[PBEsol] SrSc2In3 in P4/mmm, (101) surface, 13.8 Å film: D(E) averaged from about 0.2 eV below to about 0.2 eV above E_F = 0.790 states/eV per atom
[LDA] Nb₂TiSe₆ in C2/m, 2D sheet, 1-layer: D(E) averaged from about 0.2 eV below to about 0.2 eV above E_F = 0.630 states/eV per atom